First-principles data

formula, symmetry, method, result
monoclinic C10H14Cl4, #4, r2SCAN+rVV10, "m*_DOS (electrons) 6.7 m0; CB effective density of states at 300 K 4.4e+20 cm^-3; spacing of the two lowest CBs 0.00 eV; effective mass of holes 33 m0; m*_DOS,h 22 m0; hole effective density of states (Nv) at 300 K 2.6e+21 cm^-3"
orthorhombic CaAl4Se7, #31, r2SCAN+rVV10, "m*_DOS (electrons) 0.53 m0; CB effective density of states at 300 K 9.6e+18 cm^-3; spacing of the two lowest CBs 0.11 eV; effective mass of holes 2.2 m0; m*_DOS,h 4.4 m0; hole effective density of states (Nv) at 300 K 2.3e+20 cm^-3"
hexagonal GaVO3, #194, r2SCAN+U, "m*_DOS (electrons) 2.5 m0; CB effective density of states at 300 K 9.9e+19 cm^-3; energy offset of the next same-spin conduction band 0.15 eV; opposite-spin CB edge relative to the overall CB minimum 0.56 eV; effective mass of holes 4.1 m0; m*_DOS,h 8.3 m0"
rhombohedral K3NaVCl6, #167, r2SCAN+U+rVV10, "m*_DOS (electrons) 17 m0; CB effective density of states at 300 K 1.8e+21 cm^-3; energy offset of the next same-spin conduction band 0.00 eV; m*_DOS,h 25 m0; hole effective density of states (Nv) at 300 K 3.2e+21 cm^-3; splitting between the top valence band and the next same-spin band 0.00 eV"